With r²SCAN+rVV10 with HSE06 band edges, we obtain for a film of orthorhombic CaSO$_{4}$(010) on cubic BaS(100) a valence offset (film less substrate) of -3.36 eV and a conduction offset (film less substrate) of 1.79 eV.

With r²SCAN+rVV10 with HSE06 band edges, we obtain for a film of orthorhombic Ag$_{2}$GeS$_{3}$(100) on cubic ScAuSn(110) a valence offset (film less substrate) of -0.92 eV and a conduction offset (film less substrate) of 0.54 eV.

Calculations on a film of rhombohedral RbDyO$_{2}$(0001) on loellingite FeAs$_{2}$(001) with r²SCAN+rVV10 with HSE06 band edges (remark: 4f levels left out) yield a valence offset (film less substrate) of -0.19 eV and a conduction offset (film less substrate) of 3.52 eV.

With r²SCAN+rVV10 with HSE06 band edges, we obtain for a film of monoclinic ZnSiO$_{3}$(100) on trigonal Mg$_{4}$Ta$_{2}$O$_{9}$(0001) a valence offset (film less substrate) of 0.27 eV and a conduction offset (film less substrate) of -0.07 eV.

With r²SCAN+rVV10 with HSE06 band edges, we obtain for a film of cubic LuNiSb(100) on hexagonal GdInO$_{3}$(10$\bar{1}$0) (remark: 4f levels left out) a valence offset (film less substrate) of 3.42 eV and a conduction offset (film less substrate) of 0.22 eV.

With r²SCAN+rVV10 with HSE06 band edges, we obtain for a film of orthorhombic PtO$_{2}$(110) on orthorhombic RuAs$_{2}$(101) a valence offset (film less substrate) of -0.77 eV and a conduction offset (film less substrate) of 0.34 eV.

With r²SCAN+rVV10 with HSE06 band edges, we obtain for a film of hexagonal GaN(10$\bar{1}$0) on cubic RuSi(100) a valence offset (film less substrate) of -1.54 eV and a conduction offset (film less substrate) of 0.97 eV.

With r²SCAN+rVV10 with HSE06 band edges, we obtain for a film of half-Heusler YPtSb(100) on orthorhombic Si$_{2}$N$_{2}$O(010) a valence offset (film less substrate) of 2.94 eV and a conduction offset (film less substrate) of -3.06 eV.

With r²SCAN+rVV10, we obtain for a film of tetragonal CuGaS$_{2}$(110) on cubic ZnS(110) a valence offset (film less substrate) of 1.14 eV.

Calculations on a film of tetragonal CuInSe$_{2}$(101) on tetragonal AgInS$_{2}$(101) with HSE06 (remark: not checked against measurements) yield a valence offset (film less substrate) of 0.72 eV and a conduction offset (film less substrate) of 0.00 eV.

Calculations on a film of rhombohedral InSe(0001) on cubic CeO$_{2}$(111) with r²SCAN+rVV10 with HSE06 band edges yield a valence offset (film less substrate) of 1.24 eV and a conduction offset (film less substrate) of -1.11 eV.

Calculations on a film of trigonal CaZn$_{2}$P$_{2}$(0001) on trigonal La$_{2}$O$_{3}$(0001) with r²SCAN+rVV10 with HSE06 band edges yield a valence offset (film less substrate) of 3.24 eV and a conduction offset (film less substrate) of -0.54 eV.